Simulation summary

Na$_{2}$KPO$_{4}$ [P2$_{1}$/c, monoclinic] / a symmetry test for piezoelectricity / largest harvesting figure e31,f²/ε 0.0 GPa / hydrostatic piezoelectric coefficient 0.0 pC/N / largest piezoelectric shear coefficient 0.0 pC/N / largest coupling of a shear thickness vibration 0.0 %
Zn$_{2}$BaO$_{3}$ [Immm, orthorhombic] / a symmetry test for piezoelectricity / largest harvesting figure e31,f²/ε 0.0 GPa / hydrostatic piezoelectric coefficient 0.0 pC/N / largest piezoelectric shear coefficient 0.0 pC/N / largest coupling of a shear thickness vibration 0.0 %
NaI [P63/mmc] / a symmetry test for piezoelectricity / largest harvesting figure e31,f²/ε 0.0 GPa / hydrostatic piezoelectric coefficient 0.0 pC/N / largest piezoelectric shear coefficient 0.0 pC/N / largest coupling of a shear thickness vibration 0.0 %